When the removal of one surface atom as SrF2(g) on initially clean SrO-ended tetragonal SrTiO3(001) slab in which 9.9 O nm⁻² have each been replaced by 2 F (surface unit cell of 1.21 nm²) is calculated with HSE06//r²SCAN+rVV10 (remark: not checked against measurements; a rebuilt layer, which a real surface needn't reach; an upper bound), the minimum removal energy over the sites sampled, any ligands coming from the surface is 5.02 eV.

When the band of the bend of OH bonded to Ga (one mode per cell) at the reacting site after the step O-SiH2(NHtBu)* + H2O → O-SiH2(OH)* + tBuNH2 (earlier: SiH2(NHtBu)2 binds at O-H and loses NHtBu as tBuNH2) on InGaZnO4 (amorphous, surface OH: 6.9 nm⁻²) (1.2 nm² supercell) is calculated with PBEsol (remark: such values missed their lab check in r2SCAN+rVV10; one small patch, and a learned potential made the glass; the product may have lower forms), the ω_harm is 840 cm^-1.

We ran ωB97M-V/SMD//B3LYP-D4 with no outer waters on aqueous [Rh(C2O4)(H2O)4]⁺ (octahedral, singlet, ligand bound by 2 carboxyl O; ligand, in any protonation state: oxalate) and found that its Wiberg bond index between Rh and the carboxyl O of the ligand is 0.47, its min. Rh–O(aqua) Wiberg bond order (WBO) is 0.29 and its highest Wiberg bond index (WBI) between Rh and a coordinated water molecule is 0.35.

We ran r²SCAN on HSE06 geometries on a molybdenum dopant on a silicon site in 4H-silicon carbide (4H polytype, charge 0, spin 1, on the quasi-cubic site of Si, about C3v symmetry, nucleus: C with 4 Si at 1.87 to 1.90 Å, 4.76 Å from the atom with the most spin, mean of 6 alike) and found that its spin density integrated over the atom's Voronoi cell is 0.002 electrons.

When the reaction AlCl3 → AlCl2* + Cl* (dissociative adsorption) on Pt(111) clean surface (surface cell area 1.07 nm²) is calculated with r²SCAN+rVV10 (remark: its electronic state is in doubt), the Bader charge on the reacting Al atom in the transition state is 2.36 e and the Bader charge on the reacting Cl atom in the transition state is -0.41 e.

When the band of the antisymmetric Si-O stretch of O bonded to two Si (one mode per cell) at the reacting site after the step O-H* + SiMe3(NC4H8) → O-SiMe2(NC4H8)* + CH4 on SiO2 (amorphous, surface OH: 4.1 nm⁻²) (1.5 nm² supercell) is calculated with rev-vdW-DF2 (remark: such values missed their lab check in r2SCAN+rVV10; one small patch, and a learned potential made the glass; the product may have lower forms), the ω_harm is 1093 cm^-1.

We ran r²SCAN+rVV10 on Mg6/Ag(111) (minimum-energy configuration found, non-reacted with the surface) (remark: this method missed its lab check) and found that its binding energy per atom relative to isolated adatoms (positive = bound) is 0.22 eV, its single-atom removal energy, referenced to an isolated adatom on the surface is 0.39 eV, its formation energy per atom relative to the bulk metal is 0.06 eV, its per-atom atomisation energy of the adsorbed cluster into gas-phase atoms, leaving the clean slab is 1.75 eV, its fragmentation energy, N → 4 + 2 atoms, both fragments adsorbed is 0.67 eV and its fragmentation energy, N → 3 + 3 atoms, both fragments adsorbed is 0.48 eV.

We ran rev-vdW-DF2//r²SCAN+rVV10 on Cl2 adsorbed on the clean La2O3(0001) surface of the hexagonal phase (molecular adsorption, coverage 0.83 nm⁻²) (remark: not checked against measurements; partly dissociated, with a bond stretched by over 18%) and found that its E_ads (negative for stable adsorption) is -1.04 eV.

When Ru(C6H6)(chd)* → Ru(cyclo[CCHCHCHCHCH])(chd)* + H* on Ru(10-15), CO precoverage 5.9 nm⁻² (1.69 nm² cell, chd: 1,3-cyclohexadiene) is calculated with harmonic transition-state theory on rev-vdW-DF2 (remark: this method missed its lab check on clean surfaces' barriers; an adsorbate's ring lies on the surface, and has nearly left its metal; may be too fast, as any rise to the separated fragments isn't counted), the base-10 logarithm of the forward reaction rate constant in s⁻¹ at 200 °C is 8.3, the base-10 logarithm of the forward reaction rate constant in s⁻¹ at 300 °C is 9.2 and the base-10 logarithm of the forward reaction rate constant in s⁻¹ at 400 °C is 9.8.

We ran r²SCAN+rVV10//rev-vdW-DF2 on Al(CH3)3* → Al(CH3)2* + CH3* on the (110) face of NiAl, Al/Ni-terminated, with 1.2 iPr-amd nm⁻² preadsorbed (1.64 nm² cell, iPr-amd: N,N'-diisopropylacetamidinate) (remark: the same calculation in rev-vdW-DF2 missed its lab check on clean surfaces' barriers; the saddle has no imaginary mode on a rigid slab) and found that its Ea,rev (from separately adsorbed products) is 0.39 eV.

We ran r2SCAN on an O atom (bonded to 1 In and 3 Zn; 3.37 Å from the defect) at an O vacancy (charge +2; the missing O was bonded to 2 In and 1 Zn; nearest metals In at 2.4 Å, In at 2.4 Å, Zn at 2.7 Å, Zn at 3.0 Å and Zn at 3.4 Å) in indium zinc oxide (amorphous, 1 In per 3 Zn) (remark: not checked against measurements; a learned potential made the glass; without the cell's charged background, about 0.2 eV higher per unit of positive charge; with the core hole its sign may differ) and found that its initial-state O 1s core-level shift (CLS) from the mean O binding energy in the defect-free film is 0.04 eV and its defect-induced initial-state shift in the O 1s binding energy of the same atom is -0.02 eV.

We ran ωB97M-V without VV10//ωB97X-D3(BJ) on gaseous BMe2(dmae) (name: (2-dimethylaminoethoxy)dimethylborane) and found that its dipole moment is 4.93 D.